Calculated properties

reaction of adsorbed N,N'-dimethylacetamidinate with adsorbed H2O2 to give adsorbed N,N'-dimethylacetamidine and adsorbed OOH on Ir(111), HMe-amd: N,N'-dimethylacetamidine, Me-amd: N,N'-dimethylacetamidinate; harmonic transition-state theory on rev-vdW-DF2 (remark: this method missed its lab check on barriers); log10 of the forward rate constant in s⁻¹ at 200 °C, per site at unit coverages: 10.4; log10 of the forward rate constant in s⁻¹ at 300 °C, per site at unit coverages: 10.6; log10 of the forward rate constant in s⁻¹ at 400 °C, per site at unit coverages: 10.8
YMgCu4 (F-43m), r2SCAN structure; DFT-HSE06; ρ₀ × λ, isotropic constant electron mean free path: 13.0 ×10⁻¹⁶ Ω m²
bare ruthenium(0001), reaction C3H8ClSi* + H2 → SiMe3Cl + H* at a full inhibitor layer of chlorotrimethylsilane (bound by SiMe3Cl → SiC3H8Cl* + ½ H2; 1.9 per nm²), 1.57 nm² periodic slab model; rev-vdW-DF2//r2SCAN+rVV10 (remark: r2SCAN+rVV10 missed its lab check on layers' densities and losses; a barrierless path may exist; a higher saddle may lie on the way; some of the layer's molecules broke further as it was packed; the reference surface relaxed to a lower form; the surface rearranged as it relaxed); apparent barrier (transition state vs. separated reactants): 0.40 eV
gas-phase dissociation SiH3Ph → SiH3 + Ph; B2GP-PLYP-D3(BJ)//ωB97X-D3(BJ) (remark: not checked against measurements); D_0: 4.17 eV